Ge3Pt4SiTi4 (Pmm2); r2SCAN; reciprocal of the direction-averaged inverse hole effective mass 0.634 m₀
Mg2Cd2Zn2Te5Se (Pm); PBEsol; reciprocal of the direction-averaged inverse hole effective mass 0.250 m₀; polycrystalline shear modulus in the Voigt-Reuss-Hill approximation 15.13 GPa; E_Hill 40.62 GPa; maximum zone-centre phonon frequency ω_max of the modelled cell 278.0 cm^-1; mixing energy relative to MgCdZnTe3 and MgCdZnSe3 in the R3m structure -11.51 meV per atom; Voigt-Reuss-Hill Poisson ratio ν_VRH 0.343
Y3AgO6 (P2/m); PBEsol (remark: doubtful); reciprocal of the direction-averaged inverse hole effective mass 1.851 m₀
InGeO3 (P-31m); r2SCAN; reciprocal of the direction-averaged inverse hole effective mass 0.846 m₀
BeS4Zn3 (Amm2); r2SCAN+D3(BJ); reciprocal of the direction-averaged inverse hole effective mass 0.478 m₀
CaTe5Zn4 (I-4m2); LDA; reciprocal of the direction-averaged inverse hole effective mass 0.539 m₀
Al2OS5Si2 (Cm); HISS; reciprocal of the direction-averaged inverse hole effective mass 0.585 m₀; polycrystalline shear modulus in the Voigt-Reuss-Hill approximation 55.39 GPa; E_Hill 138.1 GPa; maximum zone-centre phonon frequency ω_max of the modelled cell 780.5 cm^-1; mixing energy relative to AlSiO3 and AlSiS3 in the P-31m structure 78.39 meV per atom; Voigt-Reuss-Hill Poisson ratio ν_VRH 0.246
BrClH2O2SnSr (Cm); PBEsol (remark: doubtful: two programs disagree under PBEsol); reciprocal of the direction-averaged inverse hole effective mass 1.726 m₀
Cl6In2RbSc (R3); HSE06 (remark: doubtful); reciprocal of the direction-averaged inverse hole effective mass 7.076 m₀
Bi2CaCdCs2 (P-4m2); PBEsol (remark: doubtful: the gap is so narrow that the bands may be inverted); reciprocal of the direction-averaged inverse hole effective mass 0.477 m₀
TiSiO4 (Cmmm); PBEsol; reciprocal of the direction-averaged inverse hole effective mass 1.777 m₀; polycrystalline shear modulus in the Voigt-Reuss-Hill approximation 149.7 GPa; E_Hill 375.9 GPa; Voigt-Reuss-Hill Poisson ratio ν_VRH 0.256; longitudinal sound velocity vl (polycrystalline) 10.36 km s⁻¹
BeCdHgTe3 (Cm); r2SCAN; reciprocal of the direction-averaged inverse hole effective mass 0.212 m₀
BeMgSi2As4 (I-42m); r2SCAN; reciprocal of the direction-averaged inverse hole effective mass 0.252 m₀
Al4GaAs5 (Imm2); r2SCAN; reciprocal of the direction-averaged inverse hole effective mass 0.240 m₀
C4Si3Ti (P3m1); r2SCAN; reciprocal of the direction-averaged inverse hole effective mass 0.700 m₀
PbB2SiO6 (R-3); LDA (remark: doubtful); reciprocal of the direction-averaged inverse hole effective mass 1.482 m₀
Pb2S3Sr (P-3m1); MS0; reciprocal of the direction-averaged inverse hole effective mass 0.302 m₀
HfTa2WO10 (P4mm); LDA (remark: doubtful); reciprocal of the direction-averaged inverse hole effective mass 0.603 m₀
Cd4MgS4Te (Imm2); r2SCAN; reciprocal of the direction-averaged inverse hole effective mass 0.468 m₀; maximum zone-centre phonon frequency ω_max of the modelled cell 352.5 cm^-1; mixing energy relative to MgCd4Te5 and MgCd4S5 in the Imm2 structure 37.18 meV per atom
GeLi2SSe3Th (Pm); r2SCAN; reciprocal of the direction-averaged inverse hole effective mass 0.515 m₀; maximum zone-centre phonon frequency ω_max of the modelled cell 276.1 cm^-1
NaMg3ZnPAs2 (Pmm2); PBEsol (remark: doubtful); reciprocal of the direction-averaged inverse hole effective mass 0.325 m₀
GaIn3S4Te2 (Cm); r2SCAN (remark: doubtful); reciprocal of the direction-averaged inverse hole effective mass 2.199 m₀
Ba2NbO6Tl (I4/m); HLE17 (remark: doubtful); reciprocal of the direction-averaged inverse hole effective mass 2.002 m₀
CInOSc (P63mc); r2SCAN; reciprocal of the direction-averaged inverse hole effective mass 0.624 m₀